Computed values

HSE06 gives Co<sub>3</sub>Mg<sub>4</sub>RhSi<sub>2</sub> in Amm2, No. 38 a calculated band gap of 0.00 eV.

r2SCAN+rVV10 predicts that AlNi<sub>2</sub>Pt<sub>6</sub> in C2/m, No. 12 has a magnetization M of 0.28 μB/atom.

PBEsol gives an atomically thin sheet of Br<sub>2</sub>SeSr<sub>2</sub> an ionisation energy of 6.70 eV.

HSE06 predicts that Ge<sub>2</sub>NiY(100) in Cmcm, No. 63 (10.1 Å slab) has a calculated band gap of 0.00 eV.

r2SCAN gives a S substitutional on B (9-fold site) in B<sub>4</sub>Ti<sub>3</sub> in C2/m, No. 12 (1/20 substitution) an energy of substitution of 0.40 eV.

r2SCAN+SOC gives a Si substitutional on Al in Al<sub>3</sub>Ir<sub>2</sub>NiTi<sub>3</sub> in P-62m, No. 189 (1/9 substitution) a density of states within about 0.4 eV of the Fermi energy of 0.359 states/eV per atom.

M08-HX gives a Pb substitutional on Sb in stibioclaudetite (AsO<sub>3</sub>Sb) (1/8 substitution) (remark: doubtful) a calculated widest band gap in the vicinity of the Fermi level of 3.622 eV.

r2SCAN gives Co2Pt2Ni3 in C2/m a density of states within about 0.4 eV of the Fermi energy of 1.036 states/eV per atom, a spin polarisation near the Fermi level of -70.95 % and a highest spin moment of any atom of 1.992 Bohr magnetons.

r2SCAN predicts that BaLa<sub>2</sub>Zn<sub>3</sub>(110) in P4/mmm, No. 123 (8.0 Å slab) has an electron work function of 2.80 eV.

rVV10 predicts that an atomically thin sheet of S<sub>8</sub>TiZr<sub>3</sub> in R-3m, No. 166 (2L) has an ionisation energy of 6.44 eV.

TASK predicts that the (100) surface of BaS3 in Aea2 (10.3 Å film) has an EA of 2.36 eV.

r2SCAN+rVV10 predicts that AuNiPd<sub>2</sub>(11-20) in R-3m, No. 166 (8.3 Å slab) has an electron work function of 4.78 eV.

r2SCAN+rVV10 predicts that AsLuPt in P6<sub>3</sub>/mmc, No. 194 has a density of states within about 0.4 eV of the Fermi energy of 0.230 states/eV per atom.

PBEsol predicts that Ag<sub>3</sub>CuHg<sub>2</sub>S<sub>8</sub>Si<sub>2</sub> in P1, No. 1 has a calculated band gap of 0.49 eV.

HSE06 gives the (110) surface of SnPtO4 in I41md (11.6 Å film) a surface energy per unit area of 1.68 J/m².

PBEsol predicts that GaLa<sub>6</sub>Sn<sub>2</sub>(10-10) in P-62m, No. 189 (7.1 Å slab) has a calculated band gap of 0.00 eV.